DFT results

Q: What does rev-vdW-DF2 give for BiSn5Se6 in Amm2?
A: The E_form is -0.41 eV atom⁻¹.

Task: estimate the r²SCAN result for CoSc9Al2Ta3Nb9O48 in P1, no. 1 (remark: the magnetic order is undecided).
Answer: magnetic moment 0.06 Bohr magnetons per atom